DFT results

When an unsupported (110) film with a thickness of 0.7 nm, made of niobium (Im-3m, no. 229) (3-atomic-layer slab, ordered N adsorption on the top side at a coverage of 6.4 × 10¹⁴ atoms/cm², conduction along [001] at 300 K) is calculated with PBEsol on rescaled r2SCAN geometries (remark: not checked against measurements), the ballistic electrical conductance per unit width with a rigid -0.2 eV shift of the Fermi level is 10.9 G₀/nm, the ballistic electrical conductance per unit width with a rigid -0.1 eV shift of the Fermi level is 11.0 G₀/nm, the ballistic electrical conductance per unit width with a rigid +0.1 eV shift of the Fermi level is 10.1 G₀/nm and the ballistic electrical conductance per unit width with a rigid +0.2 eV shift of the Fermi level is 10.8 G₀/nm.